When GaAl3SbAs3 (Pmm2, orthorhombic) is calculated with HSE, the formation energy is -0.5 eV per atom.

When PbLu6Y5O18 (Pm) is calculated with r²SCAN, the formation energy is -3.6 eV per atom.

We ran r²SCAN on RuOsSi3 (Pbcn, orthorhombic) and found that its formation energy is -0.5 eV per atom.

When (NH4)3CsSn4F12 (P1, triclinic) is calculated with r²SCAN, the formation energy is -1.6 eV per atom.

We ran HSEsol on La12Mo11ReON35 (P1, triclinic) and found that its formation energy is -1.0 eV per atom.

We ran r2SCAN+rVV10 on CsRb2VSe3S (Pnma, orthorhombic) and found that its formation energy is -1.3 eV per atom.

When Ta9Sn2C6 (Cm, monoclinic) (spin-unpolarized) is calculated with r²SCAN, the formation energy is -0.5 eV per atom.

We ran r²SCAN on Ba5Sr2O5(O2)2 (I4/mmm, tetragonal) and found that its formation energy is -2.5 eV per atom.

We ran r²SCAN on Li7Zr4N7 (P3m1, trigonal) and found that its formation energy is -1.2 eV per atom.

We ran r2SCAN+U on Ni15VSi8O32 (Cm, monoclinic) and found that its formation energy is -2.1 eV per atom.

When Zr10As11 (P-6m2, hexagonal) is calculated with r²SCAN, the formation energy is -1.2 eV per atom.

We ran r²SCAN on TiReCo2 (Fm-3m, cubic) and found that its formation energy is -0.2 eV per atom.

We ran r2SCAN+U on Tl2Ca11Co3(SeO3)16 (C2, monoclinic) and found that its formation energy is -1.8 eV per atom.

We ran r²SCAN on LiAg3O4 (P21/c) and found that its formation energy is -0.5 eV per atom.

When LuScCu4 (F-43m, cubic) is calculated with r²SCAN, the formation energy is -0.2 eV per atom.

When Hf3GaC2 (P63/mmc, hexagonal) is calculated with r²SCAN, the formation energy is -1.0 eV per atom.

We ran r2SCAN+rVV10 on CsZr18Si18Te18 (I4/mmm, tetragonal) and found that its formation energy is -0.9 eV per atom.

When Cs2C2O4 (Pbam, orthorhombic) is calculated with r²SCAN, the formation energy is -1.7 eV per atom.

When TaW2In (P4/nmm, tetragonal) is calculated with r2SCAN+rVV10, the formation energy is 0.1 eV per atom.

When LaGaSb2 (C2221, orthorhombic) is calculated with r2SCAN+rVV10, the formation energy is -0.8 eV per atom.

We ran r²SCAN on Ni11Pt20Cu4Au4Zn3 (C2/m) and found that its formation energy is -0.2 eV per atom.

When CsZr9Se12 (P-62m, hexagonal) is calculated with r²SCAN, the formation energy is -1.5 eV per atom.

When Mg2WMoN4 (Pmmn, orthorhombic) is calculated with r²SCAN, the formation energy is -1.1 eV per atom.

We ran r²SCAN on Tl3Zr6N4 (Cmcm, orthorhombic) (spin-unpolarized) and found that its formation energy is -1.2 eV per atom.

When CuZn14Ga3Al6TaV7N32 (P1) is calculated with r²SCAN, the formation energy is -0.8 eV per atom.

We ran r²SCAN on NiBO3 (R-3, rhombohedral) and found that its formation energy is -1.8 eV per atom.

We ran HSE on CdSnO3 (R3c, rhombohedral) and found that its formation energy is -1.4 eV per atom.

We ran r2SCAN+rVV10 on LaRu2B2 (Fddd, orthorhombic) and found that its formation energy is -0.6 eV per atom.

When RbLaIr4Si4 (P4/mmm, tetragonal) is calculated with r²SCAN, the formation energy is -0.8 eV per atom.

We ran r²SCAN on Ba2YO3F (P4/nmm) and found that its formation energy is -3.5 eV per atom.

When Li4ScHf2N5 (P21/m, monoclinic) is calculated with r²SCAN, the formation energy is -1.5 eV per atom.

When Zn3Ta4O13 (P-1) is calculated with r²SCAN, the formation energy is -2.6 eV per atom.